MoSSe/Mo0.25W0.75Te2 van der Waals heterostructure; r²SCAN+rVV10 with HSE06 band edges; CBM of MoSSe relative to Mo0.25W0.75Te2 -0.00934 eV
hexagonal WS2(0001)/trigonal CaMg2N2(0001); r²SCAN+rVV10 with HSE06 band edges; VBM of WS2 relative to CaMg2N2 -0.470 eV; CBM of WS2 relative to CaMg2N2 -2.27 eV
δ-NbN(100)/cubic GaN(100) junction; r²SCAN+rVV10; minimum distance across the interface d_min 1.81 Å; interfacial dipole shift -4.49 eV
fcc Cu(111) on top of trigonal BaMg2As2(10-11); r²SCAN+rVV10 with HSE06 band edges (remark: this method failed a lab check: a barrier's change between two metals on one substrate); electron injection barrier 0.284 eV; hole injection barrier 1.29 eV
bcc Mo(110)/cubic SrO(100) junction, fit 2; r²SCAN+rVV10; minimum distance across the interface d_min 2.00 Å; interfacial dipole shift 3.39 eV
ZnGdSbO (P4/nmm, tetragonal); r²SCAN; shear modulus 31 GPa; modulus of elasticity 81 GPa
cubic TiC(100) on top of cubic LaP(100); r²SCAN+rVV10 with HSE06 band edges (remark: this method failed a lab check: a barrier's change between two metals on one substrate); electron injection barrier -0.532 eV; hole injection barrier 0.606 eV
Y0.5Zr0.5O1.5N0.17–4H-SiC interface; dielectric-dependent PBE0 (remark: a learned potential made the glass); calculated electronic band gap of the insulating layer 4.93 eV